Calculated properties

Calculations on orthorhombic BPS4(010) surface (space group I222) (outermost layer 2 S, subsurface BP, from the bulk band edges) with r2SCAN+rVV10 yield a conduction band minimum below the vacuum level of 3.88 eV.
Calculations on rhombohedral K3MnCrO8(11-20) surface (space group R3m) (outermost layer 2 O, subsurface K3MnCrO4, from the bulk band edges) with r2SCAN yield a conduction band minimum below the vacuum level of 5.73 eV.
Calculations on the (110) surface of Fe(BF4)2 (space group C2/m) (ending in F over F and B, from the bulk band edges) with HSE06 yield a conduction band minimum below the vacuum level of 3.89 eV.
Calculations on cubic HfOS(111) surface (space group P2_13) (outermost layer 3 O, subsurface Hf, from the bulk band edges) with HSE06 yield a conduction band minimum below the vacuum level of 2.93 eV.
Calculations on monoclinic VS3(001) surface (space group P2_1/m) (outermost layer 2 S, subsurface V, from the bulk band edges) with HSE06 yield a conduction band minimum below the vacuum level of 4.32 eV.
Calculations on orthorhombic MgHg2S3(110) surface (space group Cmc2_1) (outermost layer HgS, subsurface HgS, from the bulk band edges) with r2SCAN+rVV10 yield a conduction band minimum below the vacuum level of 4.40 eV.
With r2SCAN, we obtain for mullite-type Bi2Ga4O9(001) surface (outermost layer half a plane of Bi2O2, subsurface 2 O, from the bulk band edges) a conduction band minimum below the vacuum level of 1.96 eV.
Calculations on monoclinic LuCu2O4(111) surface (space group C2/c) (outermost layer Cu, subsurface O, from the bulk band edges) with r2SCAN yield a conduction band minimum below the vacuum level of 4.59 eV.
With r2SCAN+rVV10, we obtain for monoclinic Ba2Cu2HfSe5(10-1) surface (space group C2/m) (outermost layer Cu, subsurface Se, from the bulk band edges) a conduction band minimum below the vacuum level of 4.42 eV.
Calculations on hexagonal TiS2(0001) surface (space group P6_3/mmc) (outermost layer S, subsurface Ti, from the bulk band edges) with HSE06 yield a conduction band minimum below the vacuum level of 5.69 eV.
With r2SCAN+U, we obtain for tetragonal MgV2O4(110) surface (space group I4_1/a) (outermost layer half a plane of Mg, subsurface V2O4, pattern: 2 of 2 that end so, from the bulk band edges) a conduction band minimum below the vacuum level of 2.80 eV.
Calculations on monoclinic NaSrBO3(001) surface (space group P2_1/c) (outermost layer Na, subsurface O, from the bulk band edges) with HSE06 yield a conduction band minimum below the vacuum level of -0.54 eV.
With HSE06, we obtain for monoclinic NaGa(NH2)4(010) surface (space group P2_1/c) (outermost layer 2 H (out of N6H4), subsurface N (out of NaGaNH2), 2 H, H, NaGaH2 (out of NaGaNH2), H, N6H2 (out of N6H4), H and NaGaNH2, from the bulk band edges) a conduction band minimum below the vacuum level of 1.93 eV.
Calculations on hexagonal Ba3V2O3S4(10-11) surface (space group P6_3) (outermost layer S, subsurface BaS, from the bulk band edges) with r2SCAN yield a conduction band minimum below the vacuum level of 3.60 eV.
With HSE06, we obtain for the (101) surface of cristobalite-like GeSe2 (space group I-42d) (ending in half a plane of Se over Se and Ge, from the bulk band edges) a conduction band minimum below the vacuum level of 3.92 eV.
With HSE06, we obtain for tetragonal Ca3ZnO4(210) surface (space group P4/mmm) (outermost layer CaZnO2, subsurface Ca2O2, from the bulk band edges) a conduction band minimum below the vacuum level of 0.87 eV.
Calculations on tetragonal Zr2Pd2GaBi(101) surface (space group I-42d) (outermost layer half a plane of Pd, subsurface ZrBi, Pd and ZrGa, from the bulk band edges) with HSE06 yield a conduction band minimum below the vacuum level of 3.55 eV.
Calculations on monoclinic Sr2ZnAsN(100) surface (space group P2_1/m) (outermost layer SrN, subsurface Sr, from the bulk band edges) with HSE06 yield a conduction band minimum below the vacuum level of 1.00 eV.
Experiment gives Cu2O (cuprite, Pn-3m) an electron affinity of 3.1 eV (300 K, approximate value). Calculations on cubic Cu2O(111) surface (space group Pn-3m) (outermost layer O, subsurface 4 Cu, from the bulk band edges) with HSE06 yield a conduction band minimum below the vacuum level of 3.49 eV.
With r2SCAN, we obtain for the (001) surface of CaMgSnO4 (space group Imma) (ending in Sn2O4 over Ca, from the bulk band edges) a conduction band minimum below the vacuum level of 3.36 eV.
Calculations on monoclinic InGa7N8(001) surface (space group Cm) (outermost layer Ga2N, subsurface N, from the bulk band edges) with HSE06 yield a conduction band minimum below the vacuum level of 3.76 eV.
Calculations on monoclinic Ba2Pd(PO4)2(20-1) surface (space group C2/m) (outermost layer Ba, subsurface O, from the bulk band edges) with r2SCAN yield a conduction band minimum below the vacuum level of 2.33 eV.
Calculations on cubic SiAs4Se8(311) surface (space group F-43m) (outermost layer As, subsurface half a plane of Se and As, from the bulk band edges) with r2SCAN+rVV10 yield a conduction band minimum below the vacuum level of 4.39 eV.
With r2SCAN, we obtain for monoclinic Sr2SiS4(001) surface (space group P2_1/m) (outermost layer Sr, subsurface S, from the bulk band edges) a conduction band minimum below the vacuum level of 1.09 eV.
With r2SCAN, we obtain for monoclinic CaSnSiO5(110) surface (space group C2/c) (outermost layer O, subsurface CaSiO, from the bulk band edges) a conduction band minimum below the vacuum level of 3.43 eV.
With HSE06, we obtain for hexagonal CaAl2O4(11-20) surface (outermost layer O, subsurface 2 Al, from the bulk band edges) a conduction band minimum below the vacuum level of 2.48 eV.
With HSE06, we obtain for orthorhombic La2Ti2O7(100) surface (space group Cmc2_1) (outermost layer La2Ti2O7, subsurface La2Ti2O7, from the bulk band edges) a conduction band minimum below the vacuum level of 1.69 eV.
With r2SCAN+rVV10, we obtain for rhombohedral HgCdTe2(01-18) surface (space group R3m) (outermost layer HgTe (out of HgCdTe2), subsurface HgCdTe2, from the bulk band edges) a conduction band minimum below the vacuum level of 5.15 eV.
With HSE06, we obtain for the (101) surface of GeTe2 (space group I-42d) (ending in half a plane of Te over Te and Ge, from the bulk band edges) a conduction band minimum below the vacuum level of 4.24 eV.
With r2SCAN+rVV10, we obtain for monoclinic Bi3ScSe6(10-1) surface (space group P2_1/m) (outermost layer Bi (out of BiSe), subsurface Se (out of BiSe) and Se, from the bulk band edges) a conduction band minimum below the vacuum level of 3.68 eV.
Calculations on orthorhombic BaCu2Ge2O7(011) surface (space group Pnma) (outermost layer half a plane of O, subsurface half a plane of O and Ge, from the bulk band edges) with HSE06 yield a conduction band minimum below the vacuum level of 3.42 eV.
With HSE06, we obtain for the (130) surface of orthorhombic CaAlO(BO3) (space group Ccc2) (outermost layer O, subsurface Ca (out of CaB), B (out of CaB), O and 3 O, from the bulk band edges) a conduction band minimum below the vacuum level of 1.18 eV.